Computed values

| compound | case | theory | remark | thermodynamic charge-state transition energy (+7/+6) measured from the valence band top of amorphous In₂O₃ [eV] |
|---|---|---|---|---|
| N substituting for O near the a-HfO₂/a-In₂O₃ interface | 5.5 Å into the amorphous In2O3 from interface 1 | HSE06 hybrid DFT | one site in one model; a metastable level; the glass itself may hold the carrier; includes a wider rearrangement of the stack; an unsure charge correction; this method missed its lab check | 1.99 |